Simulation summary

The reaction Cl* + H* → HCl(g) (recombinative desorption) at two bonded surface atoms (Si-Cl and Si-H) on otherwise H-saturated Si(110) (1.25 nm² surface cell) was studied in transition-state theory on HSE06-D3(BJ)//r2SCAN+rVV10 with a CCSD(T) cluster correction (remark: r2SCAN+rVV10 missed its lab check on barriers; the products lie above the transition state), where its log10 of the rate constant of crossing the barrier in s⁻¹ (400 °C) equals -7.6, its log10 of the rate constant of crossing the barrier in s⁻¹ (600 °C) equals -2.7, its log10 of the rate constant of crossing the barrier in s⁻¹ (800 °C) equals 0.4 and its log10 of the rate constant of crossing the barrier in s⁻¹ (1000 °C) equals 2.5.
The reaction O-SiH(NMe2)2* + H2O + H2O → O-SiH(NMe2)(OH)* + HNMe2 + H2O (co-reactant's ligand exchange; following O-H* + SiH(NMe2)3 → O-SiH(NMe2)2* + HNMe2; the grafted Si is bonded to one O of the surface) on α-cristobalite SiO2(101) with 4.9 single silanols per nm² (1.63 nm² cell) was studied in transition-state theory on rev-vdW-DF2//r2SCAN+rVV10 (remark: r2SCAN+rVV10 missed its lab check on barriers; the products lie above the transition state), where its log10 of the rate constant of crossing the barrier in s⁻¹ (from the adsorbed state, 100 °C) equals -2.8, its log10 of the rate constant of crossing the barrier in s⁻¹ (from the adsorbed state, 200 °C) equals 0.1, its log10 of the rate constant of crossing the barrier in s⁻¹ (from the adsorbed state, 300 °C) equals 1.9 and its log10 of the rate constant of crossing the barrier in s⁻¹ (from the adsorbed state, 400 °C) equals 3.1.
Within transition-state theory on RPBE//r2SCAN+rVV10, the reaction H* + H* → H2(g) (recombinative desorption) at the two atoms of one dimer (Ge-H and Ge-H) on H-covered Si(001)-2×1, with its top layer of Ge (2.36 nm² surface cell) (remark: r2SCAN+rVV10 missed its lab check on barriers) is found to have a log10 of the rate constant of crossing the barrier in s⁻¹ (400 °C) of -1.4, a log10 of the rate constant of crossing the barrier in s⁻¹ (600 °C) of 2.1, a log10 of the rate constant of crossing the barrier in s⁻¹ (800 °C) of 4.3 and a log10 of the rate constant of crossing the barrier in s⁻¹ (1000 °C) of 5.8.